First-principles data

When an In atom (bonded to 6 O; 2.69 Å from the defect) at interstitial H (charge +1; as a hydroxyl; nearest metals In at 2.6 Å, In at 2.7 Å, In at 2.8 Å, In at 2.9 Å and In at 3.0 Å) in a-In-Zn-O (cation ratio In:Zn = 2:1) is calculated with r²SCAN (remark: not checked against measurements; a learned potential made the glass; without the cell's charged background, about 0.2 eV higher per unit of positive charge; with the core hole its sign may differ), the initial-state In 1s binding-energy shift (relative to its element's mean in the defect-free film) is 0.07 eV and the initial-state In 1s binding-energy shift (relative to the same atom without the defect) is -0.04 eV.
When an In atom (neighbours O at 2.05, 2.08, 2.17 and 2.24 Å; H at 1.75 Å; nearest metal Ga at 3.14 Å; 1.75 Å from the defect) at an O vacancy with one H 3.4 Å away (charge -1; as H on metal; the missing O was bonded to 3 In and 1 Ga; the metals nearest to the vacant site are In at 1.5 Å, In at 2.0 Å, Ga at 2.2 Å, In at 3.3 Å and Ga at 3.6 Å) in a-In-Ga-O (cation ratio In:Ga = 1:1) is calculated with r²SCAN (remark: not checked against measurements; a learned potential made the glass; metals trap two of the electrons, and in HSE06 such forms are almost never as stable as charge +1; without the cell's charged background, about 0.2 eV higher per unit of positive charge; with the core hole its sign may differ), the initial-state In 1s binding-energy shift (relative to its element's mean in the defect-free film) is -0.04 eV and the initial-state In 1s binding-energy shift (relative to the same atom without the defect) is -0.22 eV.
When an In atom (bonded to 5 O; 3.92 Å from the defect) at an O vacancy holding two H (charge +2; as one H on metal and a hydroxyl; the missing O was bonded to 1 In and 2 Ga; nearest metals Ga at 1.9 Å, Ga at 2.2 Å, In at 2.8 Å, In at 3.4 Å and In at 3.5 Å) in amorphous 3:1:1 indium-gallium-zinc oxide is calculated with r²SCAN (remark: not checked against measurements; a learned potential made the glass; without the cell's charged background, about 0.2 eV higher per unit of positive charge; with the core hole its sign may differ), the initial-state In 1s binding-energy shift (relative to its element's mean in the defect-free film) is 0.02 eV and the initial-state In 1s binding-energy shift (relative to the same atom without the defect) is 0.12 eV.
When an In atom (bonded to 5 O and 1 H; to 5 O without the defect; 2.00 Å from the defect) at an O vacancy holding two H (charge 0; as two H on metals; the missing O was bonded to 1 In, 1 Ga and 1 Zn; nearest metals Ga at 1.7 Å, Zn at 2.1 Å, In at 2.2 Å, Zn at 3.4 Å and Ga at 3.5 Å) in amorphous 2:1:2 indium-gallium-zinc oxide is calculated with r²SCAN (remark: not checked against measurements; a learned potential made the glass; with the core hole its sign may differ), the initial-state In 1s binding-energy shift (relative to its element's mean in the defect-free film) is 0.36 eV and the initial-state In 1s binding-energy shift (relative to the same atom without the defect) is -0.07 eV.